PBEsol gives the open [112̄] step on the (111) surface of cubic Ni (nickel) in Fm3̄m, no. 225 (vicinal model: unreconstructed (243), single-height steps, terrace width = 7.3 Å) (remark: the same calculation in r2SCAN+rVV10 missed its lab check) an E_step per period along the step of 859 meV and a step line energy of 202.5 meV/Å.